First-principles data

formula  symmetry  method  result
CuAu3In  Pmmn  r2SCAN meta-GGA  colour CIELAB (L*) 83; colour CIELAB (a*) 9; colour CIELAB (b*) 5; colour CIELAB (C*) 10
NbCo₂B₂  I4/mmm  r2SCAN meta-GGA  nearest neighbours (B–B) 1.85 Å; nearest neighbours (Co–B) 2.06 Å; nearest neighbours (Nb–B) 2.55 Å
SrCa₃Mn₃TiO₁₂  Amm2  r2SCAN+U  electrons per atom (filled shells, Mn 3d) 4.8; band centre from the valence band top (filled shells, Mn 3d) -4.44 eV; electrons per atom (filled shells, Ti 3d) 2.0; band centre from the valence band top (filled shells, Ti 3d) -3.74 eV; electrons per atom (filled shells, O 2p) 5.1; band centre from the valence band top (filled shells, O 2p) -2.65 eV
CaLaMg2Ni  P4/mmm  r2SCAN meta-GGA  permittivity at 633 nm (ε1) 2.1; permittivity at 633 nm (ε2) 12